Within SevenNet-l3i5 (machine-learned potential), ScNbO4 (space group C2/m, #12) is found to have a bulk modulus K of 149 GPa.

In4NSbAs2 (space group Pm) was studied in DFT-LDA (remark: doubtful: it includes the strain energy of another functional's geometry), where its enthalpy of formation equals -0.02 eV per atom.

Within DFT (r2SCAN), Ca2PdSe (space group R-3m) is found to have an electron effective mass m* of 0.14 m_e.

Within hybrid DFT (HSE06), Hf2Ta2CN3 (space group Cmmm, #65) is found to have a DOS near E_F (about ±0.2 eV) of 0.276 states/eV per atom.

Within MS-PBEl, KBr3 (space group P-1) (remark: doubtful: it includes the strain energy of another functional's geometry) is found to have an enthalpy of formation of -0.96 eV per atom.

Within DFT (r2SCAN), Ga2LuAlS6 (space group R3, #146) is found to have a volume per atom of 19.5 A^3/atom.

SrAg3AlGa (space group P63/mmc) was studied in DFT (PBEsol) (remark: doubtful), where its DOS near E_F (about ±0.4 eV) equals 0.431 states/eV per atom.

L11 CuNi was studied in DFT (PBEsol), where its volume per atom equals 10.8 A^3/atom.

Within PET-OMAD-S (machine-learned potential), ScTlSe2 (space group P63/mmc, #194) is found to have a wavenumber of the lowest-lying optical phonon at the Brillouin zone centre (negative if imaginary) of 34.76 cm^-1, a lattice thermal conductivity (κ_xx + κ_yy + κ_zz)/3 at 300 K of 1.608 W/(m K), a basal-plane (⊥ c) lattice thermal conductivity at T = 300 K of 1.794 W/(m K), a phonon thermal conductivity along the c-axis at 300 K of 1.236 W/(m K) and an isotopically pure lattice thermal conductivity κ_pure at 300 K, averaged over x, y and z of 1.612 W/(m K).

KRbAg2O4 (space group Amm2, #38) (external pressure of 10 GPa) was studied in DFT (r2SCAN), where its lattice parameter a equals 5.887 Å, its lattice parameter b equals 3.257 Å, its c equals 12.45 Å, its density equals 5.626 g/cc, its average nearest-neighbor distance equals 2.122 Å and its shortest bond length from O to its first coordination sphere equals 1.969 Å.

Within DFT (r2SCAN), AlGa3As2Sb2 (space group C2, #5) is found to have a hole effective mass (harmonic mean over directions) of 0.135 m_e, a highest Γ-point phonon frequency of the simulation cell of 346.4 cm^-1 and a mixing enthalpy with respect to I-42d Al2AsSb and I-42d Ga2AsSb of 3.051 meV per atom.

Sr2ZnO2Br2 (space group C2/m, #12) was studied in DFT-LDA, where its theoretical VBM–CBM gap equals 3.74 eV.

HgSnS2 (space group R-3m) was studied in hybrid DFT (HSE06), where its theoretical VBM–CBM gap equals 0.00 eV.

IrCo2Al3 (space group Cmmm, #65) was studied in WC, where its DOS near E_F (about ±0.2 eV) equals 0.432 states/eV per atom.

Within DFT (r2SCAN), CdZn5Te6 (space group P-4m2) is found to have a volume per atom of 29.6 A^3/atom.

Cd2Hg2Se3Te (space group P3m1, #156) was studied in DFT (PBEsol), where its bulk modulus K equals 48 GPa.